Simulation summary

Ca2PtPd3Si4 in P-4m2, neutral Ca-on-Pd antisite (4-fold site), 40-atom cell, from the pure elements by DFT (PBEsol) => E_form 1.8 eV
Li3SrNb4O12 in Im-3, neutral O vacancy, 40-atom cell by AM05 => density of electronic states g(E) within roughly 0.4 eV on either side of the Fermi level 0.215 states/eV per atom
tungsten ruthenium germanide WRuGe2 in Fm-3m, (1 1 0) surface plane, 8.6 Å thick layer by PET-MAD-S 1.6 (machine-learned potential) => γ_surf 1.2 J m-2
Hg2Zn4S5Se in P3m1, neutral S_Hg defect (site 1 of 2), 36-atom supercell, elemental reference states by HSE06 hybrid DFT (remark: doubtful: it includes the strain energy of another functional's geometry) => E_form 2.2 eV
ordered Ta0.5Nb0.5Au in Cmm2, (0 1 0) surface plane, 8.4 Å thick layer by DFT (PBEsol) => density of electronic states g(E) within roughly 0.2 eV on either side of the Fermi level 0.732 states/eV per atom
Ta2NbRu2Cu intermetallic in P4mm, (1 1 0) surface plane, 4.3 Å thick layer by HSE06 hybrid DFT => vacuum work function 4.5 eV
alpha-NaVO3 in C2/c, (110) surface, 13.8 Å film by WC => valence band maximum below the vacuum level 6.7 eV
Cu2Sb2Se5 in C2/m, nanosheet, thickness of 2 layers by DFT-LDA => vacuum work function 5.6 eV
ordered ZnS0.25Se0.75 in I-42m, P_Se defect (site 2 of 2), sublattice concentration 1/12 by PET-OMat-S+D3(BJ) (machine-learned potential) => ΔE_sub 1.6 eV
RuB (ruthenium monoboride) in I41md, (1 0 0) surface plane, 8.5 Å thick layer by rMS-RPBEl => vacuum work function 4.4 eV
Ta4Ru5Zn intermetallic in P4/mmm, neutral H_i defect, supercell size: 40 atoms by BEEF-vdW => density of electronic states g(E) within roughly 0.4 eV on either side of the Fermi level 0.782 states/eV per atom
WRh2Cu intermetallic in I4/mmm, (1 0 0) surface plane, 7.7 Å thick layer by WC => computed band gap Eg 0.0 eV
Sr3YZn4 intermetallic in P4/mmm, (1 1 0) surface plane, 5.3 Å thick layer by HSE06 hybrid DFT => computed band gap Eg 0.0 eV
Pd3Cu intermetallic, slab cut parallel to the (0001) plane, about 9 Å thick, with gold in place of the outermost copper by DFT (PBEsol) => mean NN distance 2.670 angstrom, out-of-plane distance between the outermost atoms 7.017 angstrom, distance from a substituted site to the nearest host atom in the film 2.687 angstrom
ordered ScP0.25As0.25Sb0.5 in P2/m, neutral As_i defect, supercell size: 32 atoms by BEEF-vdW => density of electronic states g(E) within roughly 0.4 eV on either side of the Fermi level 0.331 states/eV per atom
vanadium palladium nickel germanide VPd2NiGe2 in P-4m2, neutral Pd_V defect, supercell size: 24 atoms by r2SCAN meta-GGA => density of electronic states g(E) within roughly 0.4 eV on either side of the Fermi level 0.538 states/eV per atom, spin polarization near the Fermi level -12.18 %, net spin magnetisation per cell 9.18 μB, maximum spin magnetic moment on a single atom 2.108 μB
Ta2NbAl2 in P4/mbm, (101) surface, 12.4 Å film by HSE06 hybrid DFT => vacuum work function 3.9 eV
strontium zinc oxide Sr2ZnO3 in Immm by HSE06 hybrid DFT => computed widest band gap in the vicinity of the Fermi level 2.410 eV, computed E_LUMO − E_HOMO 2.410 eV
ordered Ta0.5Nb0.5MoC in P3m1, Zr_Ta defect, sublattice concentration 1/4 by r²SCAN+D3(BJ) => density of electronic states g(E) within roughly 0.4 eV on either side of the Fermi level 0.369 states/eV per atom
Cd4Zn4Se7Te in P3m1, neutral Se vacancy (site 6 of 7), 48-atom cell, from the pure elements by DFT (PBEsol) => E_form 3.4 eV
CuGa2AsTe2 in I-4m2, (100) surface, 4.2 Å film by DFT (PBEsol) => CBM depth below vacuum 3.9 eV
imiterite (Ag2HgS2) in P21/c, (010) surface, 11.8 Å film by r²SCAN+D3(BJ)-ATM => γ_surf 0.6 J m-2
HfZrV4 in F-43m, neutral V vacancy, 24-atom cell by HSEsol+SOC => density of electronic states g(E) within roughly 0.4 eV on either side of the Fermi level 1.304 states/eV per atom
Zr6MoRh in I4/mmm, (100) surface, 11.6 Å film by PET-OMAD-S (machine-learned potential) => γ_surf 1.6 J m-2
magnesium beryllium nitride MgBe2N2 in P-3m1 by HISS => computed band gap Eg 6.2 eV
lanthanum gold sulfide LaAuS2 in R-3m by HSE06 hybrid DFT => average volume per atom 31 Å^3/atom
Au4Sn2Bi3 intermetallic in C2/m, (0 0 1) surface plane, 8.1 Å thick layer by optB88-vdW (remark: doubtful: it includes the strain energy of another functional's geometry) => γ_surf 0.5 J m-2
Mg3V2O8 (magnesium orthovanadate) in R-3m by r2SCAN meta-GGA => computed band gap Eg 3.4 eV; vs observed: Mg3V2O8 (Cmce): optical gap 3.85 eV (fundamental absorption boundary, optical absorption)
MgY2Sc intermetallic, slab cut parallel to the (110) plane, about 7 Å thick, with silver in place of the outermost magnesium by DFT-LDA => density of electronic states g(E) within roughly 0.2 eV on either side of the Fermi level 1.649 states/eV per atom
TiAg2Al9 intermetallic in P4/mmm by DFT-LDA => density of electronic states g(E) within roughly 0.4 eV on either side of the Fermi level 0.416 states/eV per atom
ruthenium boride Ru2B3 in P63/mmc, Ni_Ru defect, sublattice concentration 1/16 by r2SCAN meta-GGA => unit-cell edge length a 2.907 angstrom, length of lattice vector c 12.71 angstrom, mean dopant-site bond length (CN = 7) 2.133 angstrom, atomic volume change ΔΩ/Ω0 -0.571 %
zirconium tin sulfide ZrSnS4 in C2/m, neutral Sn_i defect, 36-atom supercell, elemental reference states by HSE06+D3(BJ) (remark: doubtful: it includes the strain energy of another functional's geometry) => E_form 0.8 eV